- pristine monoclinic ZrO2(-111), Ti atom (in I3Ti; bonded to 3 I, and to 2 O of the surface) of reacted TiI4 (split into I3Ti (on O and Zr) and I (on Zr)), coverage 0.75 per nm²: r2SCAN+rVV10 (remark: other products may be lower) shortest bond length Ti-I 2.64 Å, longest bond length Ti-I 2.94 Å, shortest bond length Ti-O (to the surface) 1.76 Å, longest bond length Ti-O (to the surface) 1.84 Å, height above the adsorbate-free surface's top heavy atom 1.3 Å